Simulation summary

Crystal, Case, Theory, Remark, Result
bare InAs(110), "surface In atom (bonded to 3 As, and to N of the adsorbate; 0.3 Å below the adsorbate-free surface's top heavy atom; one of 2 alike) beside the adsorbed product of the step N2H4 → NHNH2* + H* (N2H4 dissociates at a bond to H), coverage 0.64 per nm²", r2SCAN+rVV10, the product may have lower forms, shortest bond length In-As 2.58 Å; longest bond length In-As 2.83 Å; bond length In-N (to the adsorbate) 2.15 Å
clean (110) surface of In0.5Ga0.5As, "surface In atom (bonded to 3 As, and to I of the adsorbate; 0.3 Å below the adsorbate-free surface's top heavy atom) beside reacted SiH2I2 (split into H2ISi (on As) and I (on In)), surface concentration Γ = 0.69 nm⁻²", r2SCAN+rVV10, the alloy is an ordered stand-in; other products may be lower, shortest bond length In-As 2.60 Å; longest bond length In-As 2.75 Å; bond length In-I (to the adsorbate) 2.73 Å